CoSi2(111) without adsorbates, its outer trilayer consisting of one Co plane between two Si planes, O atom (bonded to H and C; donating an H bond to O) of intact adsorbed acetylacetone (enol), at a coverage of 0.91/nm²
functional: PBEsol ΔSCF on r²SCAN+rVV10 geometries
remark: not checked against measurements
core-level O 1s binding-energy shift (relative to O bonded to H and C in gaseous Hacac, after adding the adsorbate-free surface's work function): -0.61 eV